HfO₂ (Pca2₁), epitaxial constraint: polar phase (001), biaxial strain -1%, orientation chosen by lowest energy for this phase; r2SCAN+rVV10; effective coordination number of Hf: 6.8; mean bond length at Hf sites: 2.124 Å; effective coordination number of O: 3.4; mean bond length at O sites: 2.122 Å
antipolar orthorhombic Pbca Hf₀.₂₅Zr₀.₇₅O₂ with 6.25% uncompensated O vacancies on the O sites, cell and ions relaxed to zero stress, single Zr₂₄Hf₈O₆₀ SQS cell; r2SCAN+rVV10; effective coordination number of Hf: 6.8; mean bond length at Hf sites: 2.134 Å; effective coordination number of Zr: 6.2; mean bond length at Zr sites: 2.140 Å; effective coordination number of O: 3.4; mean bond length at O sites: 2.137 Å
N-substituted SrHfO₃ perovskite (2 N replacing O, 1 O vacancy, 8-f.u. cell), energetically preferred among sampled configurations, mechanically free, P1 structure; r2SCAN+rVV10 (remark: not checked against measurements); effective coordination number of Hf: 5.7; max. Hf displacement from ideal site: 0.15 Å; max. O displacement from ideal site: 0.55 Å; max. N displacement from ideal site: 0.44 Å
periodic (100) heterostructure of rutile-structured TiO₂ and HfO₂, layer thicknesses of 1 and 3 cation planes, stress-free P2 structure; r2SCAN+rVV10 (remark: not checked against measurements); effective coordination number of Hf: 6; max. Hf displacement from ideal site: 0.07 Å; max. O displacement from ideal site: 0.11 Å
CaHfO₃ perovskite, (111) layer biaxially strained by 0%, P21/c space group; r2SCAN+rVV10 (remark: not checked against measurements); effective coordination number of Hf: 6; max. Hf displacement from ideal site: 0.00 Å; max. O displacement from ideal site: 0.63 Å
antipolar orthorhombic (Pbca) Hf0.75Zr0.25O2 with uncompensated vacancies on 1.56% of the O sites, stress-free, one quasi-random Hf24Zr8O63 cell; r2SCAN+rVV10; effective coordination number of Hf: 6.8; mean bond length at Hf sites: 2.134 Å; effective coordination number of Zr: 6.5; mean bond length at Zr sites: 2.143 Å; effective coordination number of O: 3.4; mean bond length at O sites: 2.134 Å
O-deficient orthorhombic Pca2_1 Hf₀.₂₅Zr₀.₇₅O₂ with uncompensated vacancies on 1.56% of the O sites, cell and ions relaxed to zero stress, single Zr₂₄Hf₈O₆₃ SQS cell; r2SCAN+rVV10; effective coordination number of Hf: 6.8; mean bond length at Hf sites: 2.133 Å; effective coordination number of Zr: 6.6; mean bond length at Zr sites: 2.145 Å; effective coordination number of O: 3.4; mean bond length at O sites: 2.140 Å